Compound  Space group  Functional  Result
KZrVF7  Pnna  r2SCAN+U  number of 3p electrons per potassium atom in filled states 6.0; occupied K 3p band centre relative to the VBM -13.73 eV; number of 4d electrons per zirconium atom in filled states 1.5; occupied Zr 4d band centre relative to the VBM -7.32 eV; number of 3d electrons per vanadium atom in filled states 3.4; occupied V 3d band centre relative to the VBM -0.64 eV
GdKCs2At6  Fm-3m, cubic  r2SCAN+rVV10  number of 5p electrons per cesium atom in filled states 6.0; occupied Cs 5p band centre relative to the VBM -8.08 eV; number of 3p electrons per potassium atom in filled states 6.0; occupied K 3p band centre relative to the VBM -12.98 eV; number of 5d electrons per gadolinium atom in filled states 1.8; occupied Gd 5d band centre relative to the VBM -2.06 eV
CuPdRhTi  F-43m, cubic  DFT (r2SCAN)  number of 3d electrons per copper atom in filled states 9.7; centre of gravity of the occupied Cu 3d states with respect to the Fermi energy -2.72 eV
Al3Pt5La2  Ibam, orthorhombic  DFT (r2SCAN)  number of 5d electrons per lanthanum atom in filled states 2.1; centre of gravity of the occupied La 5d states with respect to the Fermi energy -2.93 eV; number of 4f electrons per lanthanum atom in filled states 0.2; centre of gravity of the occupied La 4f states with respect to the Fermi energy -2.33 eV; number of 5d electrons per platinum atom in filled states 9.0; centre of gravity of the occupied Pt 5d states with respect to the Fermi energy -3.72 eV